Simulation summary

formula, space group, case, functional, remark, isotropic part of the ²⁹Si hyperfine tensor [MHz], A_dip(²⁹Si) (A∥ = A_iso + 2A_dip) [MHz]
Si-I, -, "substitutional zinc dopant neighboring a substitutional indium dopant, charge 0, spin 1/2, about Cs symmetry, nucleus: Si with 3 Si at 2.32 to 2.36 Å and 1 In at 2.54 Å, 4.56 Å from the atom with the most spin, mean of 2 alike", r²SCAN on HSE06 geometries, the cell is far too small for this state; the isotropic part lacks core polarization, -9.48, -5.66
3C-SiC, -, "carbon self-interstitial, 3C polytype, charge 0, spin 1, about D2d symmetry, nucleus: Si with 4 C at 1.78 to 1.89 Å, 1.78 Å from the atom with the most spin, mean of 4 alike", HSE06, the isotropic part lacks core polarization, -47.8, -4.18
alpha-quartz SiO2, P3221, "Sn on Si's site next to a vacancy of O, charge +1, spin 1/2, about C1 symmetry, nucleus: Si with 4 O at 1.58 to 1.81 Å, part of the defect, 4.13 Å from the atom with the most spin", r²SCAN on HSE06 geometries, this charge is never the stable one; the isotropic part lacks core polarization, 0.44, -0.33
β-Si3N4, P63/m, "Fe on Si's site, charge +1, spin 5/2, about Cs symmetry, nucleus: Si with 4 N at 1.72 to 1.74 Å, 3.1 Å from the atom with the most spin, mean of 2 alike", HSE06, a state with opposed spins is lower; not HSE06's ground state; the isotropic part lacks core polarization, -4.75, -0.54